solid In2(dmap)2(Me)4, molecular crystal, space group P21/c, 4 formula units per primitive cell, an ordered model of a disordered crystal by rev-vdW-DF2 => min. intermol. In-C dist. 4.11 Å